DFT results

Compound & Space group & Method & Result & experiment \\
\hline
Hf2NbSb & #123 & SCAN+rVV10 & density of states within about 0.2 eV of the Fermi level 0.619 states/eV per atom; mean Fermi velocity 4.414 10⁵ m/s & - \\
L12 Cu3Al & - & r2SCAN & density of states within about 0.2 eV of the Fermi level 0.283 states/eV per atom; mean Fermi velocity 11.08 10⁵ m/s; shear modulus (Hill average) 50.22 GPa; Young's modulus (Hill average) 135.4 GPa; energy relative to the Fm-3m structure -6.45 meV/atom; Poisson's ratio (Hill average) 0.348 & Cu3Al (bcc, Im-3m): Young's modulus 81.4 GPa (polycrystal, 873 K) \\